DFT results

* DyMnO3 (Pnma): r2SCAN+U rms atomic displacement of dysprosium per Cartesian direction at 298 K 0.066 Å, rms atomic displacement of manganese per Cartesian direction at 298 K 0.062 Å, rms atomic displacement of oxygen per Cartesian direction at 298 K 0.075 Å
* Co2MnSn (Fm-3m): DFT (r2SCAN) rms atomic displacement of cobalt per Cartesian direction at 298 K 0.066 Å, rms atomic displacement of manganese per Cartesian direction at 298 K 0.065 Å, rms atomic displacement of tin per Cartesian direction at 298 K 0.062 Å
* hexagonal Hf3Cu4Ge2 (P-62m, No. 189): DFT (r2SCAN) rms atomic displacement of hafnium per Cartesian direction at 298 K 0.067 Å, rms atomic displacement of copper per Cartesian direction at 298 K 0.079 Å, rms atomic displacement of germanium per Cartesian direction at 298 K 0.065 Å
* Zr3Ni20B6 (Fm-3m): DFT (r2SCAN) rms atomic displacement of zirconium per Cartesian direction at 298 K 0.064 Å, rms atomic displacement of nickel per Cartesian direction at 298 K 0.067 Å, rms atomic displacement of boron per Cartesian direction at 298 K 0.075 Å
* monoclinic ZnN4H8Cl2 (C2/m, No. 12): r2SCAN+rVV10 rms atomic displacement of zinc per Cartesian direction at 298 K 0.130 Å, rms atomic displacement of nitrogen per Cartesian direction at 298 K 0.125 Å, rms atomic displacement of hydrogen per Cartesian direction at 298 K 0.194 Å, rms atomic displacement of chlorine per Cartesian direction at 298 K 0.129 Å
* trigonal V2C (P-3m1, No. 164): DFT (r2SCAN) rms atomic displacement of vanadium per Cartesian direction at 298 K 0.054 Å, rms atomic displacement of carbon per Cartesian direction at 298 K 0.059 Å
* orthorhombic Ho3GaS6 (Cmc21, No. 36): DFT (r2SCAN) rms atomic displacement of holmium per Cartesian direction at 298 K 0.086 Å, rms atomic displacement of gallium per Cartesian direction at 298 K 0.090 Å, rms atomic displacement of sulfur per Cartesian direction at 298 K 0.089 Å
* α-Mg3Sb2: r2SCAN+rVV10 rms atomic displacement of magnesium per Cartesian direction at 298 K 0.133 Å, rms atomic displacement of antimony per Cartesian direction at 298 K 0.110 Å
* ilmenite-type LiAsO3: DFT (r2SCAN) rms atomic displacement of lithium per Cartesian direction at 298 K 0.116 Å, rms atomic displacement of arsenic per Cartesian direction at 298 K 0.062 Å, rms atomic displacement of oxygen per Cartesian direction at 298 K 0.074 Å
* hexagonal La3MnInS7 (P63, No. 173): DFT (r2SCAN) rms atomic displacement of lanthanum per Cartesian direction at 298 K 0.098 Å, rms atomic displacement of manganese per Cartesian direction at 298 K 0.107 Å, rms atomic displacement of indium per Cartesian direction at 298 K 0.104 Å, rms atomic displacement of sulfur per Cartesian direction at 298 K 0.100 Å
* Mn2GeO4 (Pbam): r2SCAN+U rms atomic displacement of manganese per Cartesian direction at 298 K 0.074 Å, rms atomic displacement of germanium per Cartesian direction at 298 K 0.058 Å, rms atomic displacement of oxygen per Cartesian direction at 298 K 0.073 Å
* TiAt2 (P-3m1): r2SCAN+rVV10 rms atomic displacement of titanium per Cartesian direction at 298 K 0.137 Å, rms atomic displacement of astatine per Cartesian direction at 298 K 0.132 Å
* orthorhombic Eu3GaO6 (Cmc21, No. 36): DFT (r2SCAN) rms atomic displacement of europium per Cartesian direction at 298 K 0.068 Å, rms atomic displacement of gallium per Cartesian direction at 298 K 0.071 Å, rms atomic displacement of oxygen per Cartesian direction at 298 K 0.083 Å
* trigonal Ba2H3Br (P-3m1, No. 164): DFT (r2SCAN) rms atomic displacement of barium per Cartesian direction at 298 K 0.110 Å, rms atomic displacement of hydrogen per Cartesian direction at 298 K 0.184 Å, rms atomic displacement of bromine per Cartesian direction at 298 K 0.134 Å
* CeH2CP2O6 (C2/m): r2SCAN+U rms atomic displacement of cerium per Cartesian direction at 298 K 0.078 Å, rms atomic displacement of hydrogen per Cartesian direction at 298 K 0.169 Å, rms atomic displacement of carbon per Cartesian direction at 298 K 0.096 Å, rms atomic displacement of phosphorus per Cartesian direction at 298 K 0.081 Å, rms atomic displacement of oxygen per Cartesian direction at 298 K 0.104 Å
* cubic NiZr6Cl15 (Im-3m, No. 229): DFT (r2SCAN) rms atomic displacement of nickel per Cartesian direction at 298 K 0.084 Å, rms atomic displacement of zirconium per Cartesian direction at 298 K 0.098 Å, rms atomic displacement of chlorine per Cartesian direction at 298 K 0.130 Å
* hexagonal CaAlAsO (P63mc, No. 186): DFT (r2SCAN) rms atomic displacement of calcium per Cartesian direction at 298 K 0.092 Å, rms atomic displacement of aluminum per Cartesian direction at 298 K 0.083 Å, rms atomic displacement of arsenic per Cartesian direction at 298 K 0.082 Å, rms atomic displacement of oxygen per Cartesian direction at 298 K 0.092 Å
* V2O3(SeO4)2 (C2/c): DFT (r2SCAN) rms atomic displacement of vanadium per Cartesian direction at 298 K 0.090 Å, rms atomic displacement of selenium per Cartesian direction at 298 K 0.083 Å, rms atomic displacement of oxygen per Cartesian direction at 298 K 0.112 Å
* hexagonal Cs3Rh2F9 (P63/mmc, No. 194): DFT (r2SCAN) rms atomic displacement of cesium per Cartesian direction at 298 K 0.166 Å, rms atomic displacement of rhodium per Cartesian direction at 298 K 0.136 Å, rms atomic displacement of fluorine per Cartesian direction at 298 K 0.166 Å
* cubic Be3Mn4Si3O12Se (P-43n, No. 218): r2SCAN+U rms atomic displacement of beryllium per Cartesian direction at 298 K 0.078 Å, rms atomic displacement of manganese per Cartesian direction at 298 K 0.088 Å, rms atomic displacement of silicon per Cartesian direction at 298 K 0.067 Å, rms atomic displacement of oxygen per Cartesian direction at 298 K 0.086 Å, rms atomic displacement of selenium per Cartesian direction at 298 K 0.094 Å
* orthorhombic La2BiCuS5 (Pnma, No. 62): DFT (r2SCAN) rms atomic displacement of lanthanum per Cartesian direction at 298 K 0.090 Å, rms atomic displacement of bismuth per Cartesian direction at 298 K 0.098 Å, rms atomic displacement of copper per Cartesian direction at 298 K 0.144 Å, rms atomic displacement of sulfur per Cartesian direction at 298 K 0.097 Å
* hexagonal Mn4SiO7 (P63, No. 173): r2SCAN+U rms atomic displacement of manganese per Cartesian direction at 298 K 0.077 Å, rms atomic displacement of silicon per Cartesian direction at 298 K 0.069 Å, rms atomic displacement of oxygen per Cartesian direction at 298 K 0.083 Å
* cubic RbSm3F10 (Fm-3m, No. 225): DFT (r2SCAN) rms atomic displacement of rubidium per Cartesian direction at 298 K 0.134 Å, rms atomic displacement of samarium per Cartesian direction at 298 K 0.072 Å, rms atomic displacement of fluorine per Cartesian direction at 298 K 0.111 Å
* monoclinic Ca2Pd2Al (C2/c, No. 15): DFT (r2SCAN) rms atomic displacement of calcium per Cartesian direction at 298 K 0.104 Å, rms atomic displacement of palladium per Cartesian direction at 298 K 0.096 Å, rms atomic displacement of aluminum per Cartesian direction at 298 K 0.097 Å